Calculated properties

rev-vdW-DF2 run on c-CH2CH2CH2CH2CH/Ir(211) finished: shortest C–Ir bond length between adsorbate and surface = 2.17 angstrom, shortest H–Ir bond length between adsorbate and surface = 1.80 angstrom, r_max(C–H), adsorbate-internal bonds = 1.24 angstrom, longest C-C bond length in the adsorbate = 1.53 angstrom